Al4NP2Sb (space group No. 38), Pm-type order, 62% pairs of dissimilar atoms; DFT (r2SCAN); mass density 3.264 g cm⁻³; average nearest-neighbour interatomic distance 2.177 Å
Zr2Sr3O7 (space group No. 139); hybrid DFT (HSE06); mass density 5.175 g cm⁻³; average nearest-neighbour interatomic distance 2.196 Å; cell length a 4.133 Å; cell length c 20.94 Å; average of the 6 shortest interatomic distances from the Zr site 2.072 Å
Au5PS4Cl2 (space group No. 8); DFT-PBEsol; mass density 7.612 g cm⁻³; cell length c 7.465 Å; β (conventional cell) 94.80 deg
GaLiCl4 (space group No. 82); DFT-PBEsol; mass density 2.233 g cm⁻³; average nearest-neighbour interatomic distance 2.239 Å; cell length a 5.719 Å; cell length c 9.932 Å; average of the 4 shortest interatomic distances from the Li site 2.385 Å
CuNa4Br5 (space group No. 160); hybrid DFT (HSE06); mass density 2.833 g cm⁻³; average nearest-neighbour interatomic distance 2.723 Å; cell length a 4.455 Å; cell length c 56.80 Å; average of the 4 shortest interatomic distances from the Na site 2.813 Å
Mg2GeO4 (space group No. 227); DFT-PBEsol; mass density 4.365 g cm⁻³; average nearest-neighbour interatomic distance 1.868 Å; cell length a 8.261 Å; average of the 4 shortest interatomic distances from the Ge site 1.790 Å; vs observed: density = 4.389 g/cm³ (spinel, single crystal, 298 K), a = 8.23 Å (spinel)
HgCdCu4Br8 (space group No. 38); DFT (r2SCAN); mass density 5.237 g cm⁻³; average nearest-neighbour interatomic distance 2.473 Å; cell length a 8.023 Å; lattice parameter b 8.029 Å; cell length c 11.88 Å; average of the 4 shortest interatomic distances from the Cu site 2.450 Å
Nb2CO2 (space group No. 166); r²SCAN+D3(BJ); mass density 6.428 g cm⁻³; average nearest-neighbour interatomic distance 2.107 Å; cell length a 3.121 Å; cell length c 21.11 Å; average of the 3 shortest interatomic distances from the O site 2.085 Å
Ti2ReS2Se4 (space group No. 156); r²SCAN+D3(BJ); mass density 5.746 g cm⁻³; average nearest-neighbour interatomic distance 2.499 Å; cell length a 3.392 Å; cell length c 19.19 Å; average of the 6 shortest interatomic distances from the Re site 2.415 Å
CuAu3 (space group No. 221), biaxially strained by +2% in the (110) plane; DFT (r2SCAN); mass density 16.53 g cm⁻³; average nearest-neighbour interatomic distance 2.774 Å; minimum first-shell coordination distance d_min of Cu 2.774 Å; longest Cu–X distance (X = first-shell neighbor) 2.895 Å; strain perpendicular to the (110) plane -2.237 %
Ni6Cu2Sn4BiSb (space group P1); DFT (r2SCAN); mass density 8.977 g cm⁻³; average nearest-neighbour interatomic distance 2.527 Å; cell length a 6.333 Å; lattice parameter b 6.539 Å; cell length c 6.545 Å; Cu-site bond distance averaged over the first neighbor shell 2.731 Å
GaNbO4 (space group P1), P1 order with 62% unlike pairs; DFT (r2SCAN); mass density 5.001 g cm⁻³; average nearest-neighbour interatomic distance 1.875 Å; cell length a 6.497 Å; lattice parameter b 7.480 Å; cell length c 7.708 Å
Sn3Au8 (space group No. 12); DFT-PBEsol; mass density 15.34 g cm⁻³; average nearest-neighbour interatomic distance 2.818 Å; cell length a 9.159 Å; lattice parameter b 3.726 Å; cell length c 12.30 Å; β (conventional cell) 95.02 deg
FeLiSe2 (space group No. 166); DFT-PBEsol; mass density 5.580 g cm⁻³; average nearest-neighbour interatomic distance 2.475 Å; cell length a 3.544 Å; cell length c 18.11 Å; minimum distance from Fe to any other atom 2.399 Å
In3AlP3As (space group P3m1); DFT (r2SCAN); mass density 4.481 g cm⁻³; average nearest-neighbour interatomic distance 2.496 Å; cell length a 4.120 Å; cell length c 13.59 Å; average of the 4 shortest interatomic distances from the Al site 2.450 Å
Zn3Be3S4Te2 (space group No. 156); DFT (r2SCAN); mass density 4.259 g cm⁻³; average nearest-neighbour interatomic distance 2.253 Å; cell length a 3.819 Å; cell length c 18.72 Å; average of the 4 shortest interatomic distances from the Be site 2.319 Å
Zr2SnSiO8 (space group Imm2); DFT (r2SCAN); mass density 5.558 g cm⁻³; average nearest-neighbour interatomic distance 1.913 Å; cell length a 6.562 Å; lattice parameter b 6.676 Å; cell length c 6.236 Å; average of the 6 shortest interatomic distances from the Zr site 2.094 Å
Ni5Pd4 (space group No. 87); DFT-PBEsol; mass density 10.57 g cm⁻³; average nearest-neighbour interatomic distance 2.487 Å; cell length a 9.203 Å; cell length c 2.668 Å; average of the 13 shortest interatomic distances from the Pd site 2.703 Å
Al8Ni4AgCo (space group No. 10); DFT (r2SCAN); mass density 5.436 g cm⁻³; average nearest-neighbour interatomic distance 2.415 Å; cell length a 6.950 Å; lattice parameter b 4.071 Å; cell length c 7.094 Å; β (conventional cell) 110.0 deg
CuCAsS (space group No. 160); hybrid DFT (HSE06); mass density 3.519 g cm⁻³; average nearest-neighbour interatomic distance 1.831 Å; cell length a 3.982 Å; cell length c 18.82 Å; As-site bond distance averaged over the first neighbor shell 1.653 Å
TlSe-type TlInS2 (space group I4/mcm); DFT (r2SCAN); mass density 6.091 g cm⁻³; average nearest-neighbour interatomic distance 2.711 Å; cell length a 7.899 Å; cell length c 6.699 Å; average of the 2 shortest interatomic distances from the S site 2.499 Å
Ag3TeSe4 (space group No. 74); DFT (r2SCAN); mass density 7.222 g cm⁻³; average nearest-neighbour interatomic distance 2.798 Å; cell length a 7.933 Å; lattice parameter b 11.22 Å; cell length c 7.929 Å
Ni6CoCr (space group No. 139); DFT-PBEsol; mass density 9.133 g cm⁻³; average nearest-neighbour interatomic distance 2.447 Å; cell length a 4.920 Å; cell length c 13.91 Å; average of the 12 shortest interatomic distances from the Co site 2.457 Å
NiAu5As (space group No. 123); DFT (r2SCAN); mass density 14.96 g cm⁻³; average nearest-neighbour interatomic distance 2.756 Å; cell length a 4.052 Å; cell length c 7.560 Å; Au-site bond distance averaged over the first neighbor shell 2.818 Å
PbTi4C3 (space group No. 194); DFT (r2SCAN); mass density 7.043 g cm⁻³; average nearest-neighbour interatomic distance 2.233 Å; cell length a 3.150 Å; cell length c 23.85 Å; average of the 12 shortest interatomic distances from the Pb site 3.089 Å
ordered PdS0.5Se0.5 (space group No. 115); DFT (r2SCAN); mass density 6.619 g cm⁻³; average nearest-neighbour interatomic distance 2.370 Å; cell length a 3.583 Å; cell length c 6.329 Å; average of the 4 shortest interatomic distances from the Pd site 2.391 Å
AgAuSi4P4 (space group No. 13); DFT-PBEsol; mass density 4.486 g cm⁻³; average nearest-neighbour interatomic distance 2.304 Å; cell length a 5.707 Å; lattice parameter b 5.658 Å; cell length c 12.41 Å; β (conventional cell) 90.48 deg
BaAg2ZrTeS2Se (space group P1); DFT-PBEsol; mass density 5.590 g cm⁻³; average nearest-neighbour interatomic distance 2.597 Å; cell length a 6.448 Å; lattice parameter b 6.451 Å; cell length c 6.562 Å; average of the 4 shortest interatomic distances from the Zr site 2.542 Å
C10H6Cl2AgI4N2 (space group P-1); r²SCAN+D3(BJ); mass density 3.114 g cm⁻³; average nearest-neighbour interatomic distance 1.463 Å; cell length a 6.675 Å; lattice parameter b 8.661 Å; cell length c 8.922 Å; average of the 2 shortest interatomic distances from the Ag site 2.186 Å
chalcopyrite GaCuTe2 (space group No. 122); DFT-PBEsol; mass density 6.017 g cm⁻³; average nearest-neighbour interatomic distance 2.567 Å; cell length a 5.988 Å; cell length c 11.96 Å; average of the 4 shortest interatomic distances from the Te site 2.593 Å; vs observed: density = 5.99 g/cm³ (chalcopyrite), a = 5.99 Å (chalcopyrite, X-ray diffraction)
Al3AgAu2Ca3 (space group No. 189); DFT (r2SCAN); mass density 6.020 g cm⁻³; average nearest-neighbour interatomic distance 2.849 Å; cell length a 7.167 Å; cell length c 4.359 Å; average of the 4 shortest interatomic distances from the Al site 2.781 Å
Au3Sb2 (space group Ibam); DFT (r2SCAN); mass density 12.29 g cm⁻³; average nearest-neighbour interatomic distance 2.757 Å; cell length a 6.695 Å; lattice parameter b 11.42 Å; cell length c 5.895 Å; average of the 10 shortest interatomic distances from the Au site 3.092 Å